Computed values

compound, symmetry, system, method, remark, result
intermetallic MgTiIrAl, F-43m, "(100) surface, a half layer of TiAl termination above MgIr", r2SCAN, -, work function φ 3.46 eV
Sr4Zn3F14, P-62m, "(11-20) surface, ending in 2 F over 2 F and Sr4F2, from the bulk band edges", HSE06, -, VBM depth below vacuum 8.94 eV
InGa3O6 (indium gallium oxide), P-1, "(011) surface, Ga termination above O", r2SCAN, -, γ_surf 1.01 J m-2
AgGaGeS4, I-4, Mg on Ga's site, r²SCAN with HSE06 band edges, further charges may be stable, (-1/0) level relative to the valence band maximum 0.56 eV; (-1/0) level's depth below the conduction band minimum 2.51 eV
BiV0.5As0.5O4, I41/a, disordered solid solution, r2SCAN, -, V/N 12.7 Å^3/atom
sodium orthogermanate, P-1, "Mg_Na, 2i position, fractional coordinates 0.26, 0.24, 0.01", HSE06, -, (0/+1) level relative to the valence band maximum 4.51 eV; (0/+1) level's depth below the conduction band minimum 0.15 eV
Th2O(PO4)2, Cmce, La on Th's site, r²SCAN with HSE06 band edges, -, no. of unpaired electrons for defect charge +2 1; no. of unpaired electrons for defect charge +1 0.00; no. of unpaired electrons for defect charge 0 1; no. of unpaired electrons for defect charge -1 0.00
tricopper nitride, Pm-3m, "(110) surface, 2 Cu termination above CuN, from the bulk band edges", r2SCAN, -, electron affinity 4.28 eV